At the DFT-PBEsol level, HfZr₃Ti₂N₆ in Cm, monoclinic shows a shortest distance from Ti to its first shell of neighbours of 2.113 Å and a longest distance from Ti to its first shell of neighbours of 2.246 Å.
According to DFT-PBEsol, W₂TiReS₈ in P3m1, trigonal (-2% strain applied along the [11-20] axis) has a net moment of 0.02 μB per atom.
At the GFN1-xTB (tight binding) level, SiGe in Ama2, orthorhombic (-1% strain applied along the [010] axis) shows a volume of 23.0 Å³ per atom.
According to DFT-PBEsol, InGaAlP₃ in Cm, monoclinic ((100) in-plane biaxial strain of +1.6%, no out-of-plane cell relaxation) has a mean electron mass of 0.11 electron masses.